Calculated properties

DFT-r2SCAN gives spinel CdO4Rh2 a conduction-band effective mass of 0.55 m₀.

DFT-PBEsol predicts that manganese monosulfide [P63/mmc, No. 194] (constrained to the MnSe lattice) has a net magnetic moment μ of 2.11 μB/atom.

rigid-ion Morse (force field) gives Ba2O6TiZr [Fm-3m, No. 225] (-1% axial strain in the [111] direction) an atomic volume of 13.6 Å^3/atom.

optB88-vdW gives InGaAlSb3 [P3m1] an elastic stiffness constant C44 of 21.61 GPa, a Poisson's ratio νH in the Hill approximation of 0.260, an empirical-model Hv of 3.593 GPa, a longitudinal wave velocity of the polycrystalline aggregate of 3.870 km s⁻¹, a shear sound speed (polycrystalline) of 2.205 km s⁻¹ and a Debye temperature from elastic constants of 228.4 K.

HSE06@PBE gives Ge4SSe3 [P21, No. 4] (+1.2% axial strain in the [010] direction) a theoretical smallest direct gap of 1.514 eV.

DFT-r2SCAN predicts that Ge5P8Si [Pm, No. 6] has an atomic volume of 22.7 Å^3/atom.

PET-OMat-S (machine-learned potential) gives Al2CoTi [P4/mmm, No. 123] an elastic stiffness constant C44 of 122.4 GPa, a Poisson's ratio νH in the Hill approximation of 0.240, a longitudinal wave velocity of the polycrystalline aggregate of 7.070 km s⁻¹, a shear sound speed (polycrystalline) of 4.135 km s⁻¹ and a Debye temperature from elastic constants of 568.1 K.

DFT-PBE gives Au6HfIn6Zr3 [I-42m, No. 121] (-1.6% biaxial strain parallel to (001)) (remark: doubtful) an E(ε) − E(0) of 5.040 meV atom⁻¹.

DFT-PBEsol predicts that GeO4Sn [P321, No. 150] (at a pressure of 0.5 GPa) (remark: doubtful: two programs disagree under PBEsol) has a directional harmonic mean hole mass ⟨1/mh*⟩⁻¹ of 1.665 m₀.

DFT-PBE predicts that AlIn3PAs3 [Pm] (at 4.5 GPa) has a longest P bond length in the first coordination shell of 2.540 Å and a relative change in volume ΔV/V0 of -6.573 %.

DFT-PBEsol gives a 2D slab of HfSe4Zr (remark: without LO-TO splitting) a highest-frequency Γ mode without LO–TO splitting of 246 cm⁻¹.

rev-vdW-DF2 gives B7GaN4Sb4 [Pmm2, No. 25] a heat of formation of 0.24 eV per atom.

PET-OMAD-S (machine-learned potential) gives rock-salt HfC [Fm-3m] a bulk modulus of 227 GPa. Experiment gives it a bulk modulus of 241 GPa (298 K).

vdW-DF-cx predicts that FeNiPdPt [P4/mmm, No. 123] (+2.4% biaxial strain parallel to (001)) has a theoretical energy gap of 0.00 eV.

PET-OMat-S (machine-learned potential) gives LiZrTa [P63/mmc] a Hill-averaged shear modulus GH of 37.33 GPa, a modulus of elasticity (Hill average) of 98.62 GPa, an elastic stiffness constant C11 of 132.5 GPa, an elastic stiffness constant C12 of 77.77 GPa, an elastic stiffness constant C13 of 48.20 GPa and an elastic stiffness constant C33 of 220.7 GPa.

CHGNet 0.3.0 (machine-learned potential) predicts that CsFLaN [R3m, No. 160] (-1.5% axial strain in the [11-20] direction) has an E(ε) − E(0) of 0.798 meV atom⁻¹ and a σ (uniaxial, tension positive) of -0.913 GPa.